compound  case  functional  remark  result
Ga2O3 (amorphous)  Ga atom (with a share of the trapped electrons; neighbours O at 1.88, 1.96 and 2.01 Å; nearest metal Ga at 2.50 Å; 3.27 Å from the defect) at interstitial H (charge -1; as a hydroxyl; nearest metals Ga at 2.4 Å, Ga at 2.4 Å, Ga at 2.5 Å, Ga at 3.0 Å and Ga at 3.2 Å)  LAK ΔSCF on r2SCAN geometries  not checked against measurements; a learned potential made the glass; metals trap two of the electrons; without the cell's charged background, about 0.2 eV higher per unit of positive charge  gallium 2p core-level binding energy minus its mean value in the film without defects -0.73 eV
amorphous InZnO_x (In/Zn = 1/5)  O atom (bonded to 4 Zn; 3.19 Å from the defect) at interstitial H (charge -1; as a hydroxyl; nearest metals Zn at 2.4 Å, Zn at 2.6 Å, Zn at 2.7 Å, Zn at 2.9 Å and Zn at 3.0 Å)  r²SCAN  not checked against measurements; a learned potential made the glass; it may ionize in a larger cell; metals trap two of the electrons, and in HSE06 such forms are almost never as stable as charge +1; without the cell's charged background, about 0.2 eV higher per unit of positive charge; with the core hole its sign may differ  initial-state O 1s core-level binding energy shift relative to the O average in the defect-free film 0.16 eV; change in the atom's initial-state O 1s binding energy on introducing the defect -0.03 eV